Crystal  Case  Functional  Remark  Result
bare m-HfO$_{2}$(-111) surface  Cl atom (bonded to Mo, and to Hf of the surface; Cl-Mo 2.69 Å, Cl-surface Hf 2.54 Å) of intact adsorbed MoOCl4, θ = 0.76 nm⁻²  HSE06 ΔSCF on r2SCAN+rVV10 geometries  not checked against measurements  ΔBE(Cl 2p3/2) vs. Cl bonded to Mo in MoOCl$_{4}$(g) -2.30 eV
uncovered (110) face of molybdenum  Cl atom (in Cl3Ta; bonded to Ta, and to Mo of the surface) of reacted TaCl5 (split into Cl3Ta (on Mo) and 2 × Cl (on Mo)), θ = 0.89 nm⁻²  RPBE ΔSCF on r2SCAN+rVV10 geometries  not checked against measurements; other products may be lower  ΔE$_{B}$(Cl 2p3/2) + Φ(adsorbate-free surface), relative to the average over 5 Cl bonded to Ta in gaseous TaCl$_{5}$ -2.05 eV
NH$_{2}$/H-terminated AlN(10-10) (one NH$_{2}$ on each top-layer Al, one H on each top-layer N)  Cl atom (in Cl3Ti; bonded to Ti) of the adsorbed product of the step N-H* + TiCl4 → N-TiCl3* + HCl, θ = 1.08 nm⁻²  r2SCAN ΔSCF on r2SCAN+rVV10 geometries  not checked against measurements; the product may have lower forms  ΔBE(Cl 2p3/2) vs. Cl bonded to Ti in TiCl$_{4}$(g) -4.66 eV; initial-state contribution to the chlorine 2p3/2 chemical shift from chlorine bonded to titanium in TiCl$_{4}$ vapour -3.73 eV; final-state effect on the Cl 2p3/2 core-electron binding energy shift from Cl bonded to Ti in gaseous TiCl$_{4}$ -0.93 eV
hydroxylated α-Al$_{2}$O$_{3}$(0001) (5.1 terminal OH/nm², 5.1 bridging OH/nm²)  Cl atom (bonded to Hf; one of 2 alike) of intact adsorbed HfCl4, θ = 0.73 nm⁻²  PBEsol ΔSCF on r2SCAN+rVV10 geometries  not checked against measurements; a bond of the surface opens  ΔBE(Cl 2p3/2) vs. Cl bonded to Hf in HfCl$_{4}$(g) -1.58 eV
Ru(0001) surface with a 1/4 ML p(2×2) oxygen adlayer in hcp hollow sites  Cl atom (bonded to Ta, and to 2 Ru of the surface) of intact adsorbed TaCl5, θ = 0.99 nm⁻²  PBEsol ΔSCF on r2SCAN+rVV10 geometries  not checked against measurements  ΔE$_{B}$(Cl 2p3/2) + Φ(adsorbate-free surface), relative to the average over 5 Cl bonded to Ta in gaseous TaCl$_{5}$ -1.71 eV
hydroxylated hexagonal La2O3(0001), with 10.0 OH per nm²  Cl atom (in AlClHO; bonded to Al; accepting an H bond from O) of the adsorbed product of the step O-AlMeCl* + H2O → O-AlCl(OH)* + CH4 (earlier: AlMe2Cl monomer binds at O-H and loses Me as CH4), coverage 0.83 per nm²  r2SCAN ΔSCF on r2SCAN+rVV10 geometries  not checked against measurements; one of several forms of this termination; the surface is metastable, as it has a lower form; the product may have lower forms; a little less sure, as it converged slowly  core-level Cl 2p3/2 binding-energy shift relative to Cl bonded to Al in gaseous AlMe2Cl -2.37 eV; final-state (screening) part of the Cl 2p3/2 shift (relative to Cl bonded to Al in gaseous AlMe2Cl) -1.08 eV
bare, unpassivated (100) MgO  Cl atom (in Cl3Si; bonded to Si; Cl-Si 2.11 Å) of the adsorbed product of the step Si2Cl6 → SiCl3* + SiCl3* (SiCl3 = trichlorosilyl), θ = 0.71 nm⁻²  r2SCAN ΔSCF on r2SCAN+rVV10 geometries  not checked against measurements; the product may have lower forms  ΔBE(Cl 2p3/2) vs. Cl bonded to Si in Si$_{2}$Cl$_{6}$(g) -3.42 eV; initial-state contribution to the chlorine 2p3/2 chemical shift from chlorine bonded to silicon in Si$_{2}$Cl$_{6}$ vapour -2.43 eV; final-state effect on the Cl 2p3/2 core-electron binding energy shift from Cl bonded to Si in gaseous Si$_{2}$Cl$_{6}$ -0.99 eV
non-crystalline InGaZnO$_{4}$ carrying 6.9 OH per nm² of surface  Cl atom (in BCl; bonded to B) of the adsorbed product of the step O-H* + O-BCl2* → (O)2BCl* + HCl (earlier: BCl3 binds at O-H and loses Cl as HCl), θ = 0.86 nm⁻²  PBEsol ΔSCF on r2SCAN+rVV10 geometries  not checked against measurements; one small patch, and a learned potential made the glass; the surface is metastable, as it has a lower form; the product may have lower forms  ΔBE(Cl 2p3/2) vs. Cl bonded to B in BCl$_{3}$(g) -2.87 eV
uncovered (111) face of rhodium  Cl atom (in Cl3W; bonded to W, and to 2 Rh of the surface) of the adsorbed product of the step WCl4* → WCl3* + Cl* (earlier: WCl5 dissociates at its bond to Cl), θ = 1.01 nm⁻²  RPBE ΔSCF on r2SCAN+rVV10 geometries  not checked against measurements; the product may have lower forms  Cl 2p3/2 binding energy shift relative to Cl bonded to H in gas-phase HCl (work function of the adsorbate-free surface added) -3.52 eV
(101) surface of α-cristobalite SiO$_{2}$ with a single-silanol density of 4.9 nm⁻²  Cl atom (in C6H18Cl2GeSbSi2; bonded to Ge; accepting an H bond from O; one of 2 alike) of the adsorbed product of the step O-GeCl3* + Sb(SiMe3)3 → O-GeCl2(Sb(SiMe3)2)* + SiMe3Cl (earlier: GeCl4 binds at O-H and loses Cl as HCl), θ = 0.61 nm⁻²  r2SCAN ΔSCF on r2SCAN+rVV10 geometries  not checked against measurements; the product may have lower forms; less sure, as electrons probably drifted into a level that the hole pulls down  ΔBE(Cl 2p3/2) vs. Cl bonded to Ge in GeCl$_{4}$(g) -1.36 eV; final-state effect on the Cl 2p3/2 core-electron binding energy shift from Cl bonded to Ge in gaseous GeCl$_{4}$ -1.04 eV
clean rutile TiO$_{2}$(110) surface  Cl atom (in Cl3Si; bonded to Si; Cl-Si 2.01 Å; one of 2 alike) of the adsorbed product of the step Si2Cl6 → SiCl3* + SiCl3* (SiCl3 = trichlorosilyl), θ = 0.87 nm⁻²  HSE06 ΔSCF on r2SCAN+rVV10 geometries  not checked against measurements; the product may have lower forms  ΔBE(Cl 2p3/2) vs. Cl bonded to Si in Si$_{2}$Cl$_{6}$(g) -1.00 eV
clean c-TaN(100) with a distorted structure  Cl atom (bonded to Ta of the surface; one of 3 alike) of reacted SnCl4 (split into Cl2Sn (on Ta) and 2 × Cl (on Ta)), θ = 0.65 nm⁻²  PBEsol ΔSCF on r2SCAN+rVV10 geometries  not checked against measurements; the thin slab distorts; the surface is metastable, as it has a lower form; the slab is probably too thin, so it may be 0.4 eV off; other products may be lower  Cl 2p3/2 binding energy shift relative to Cl bonded to Sn in gas-phase SnCl$_{4}$ (work function of the adsorbate-free surface added) -4.22 eV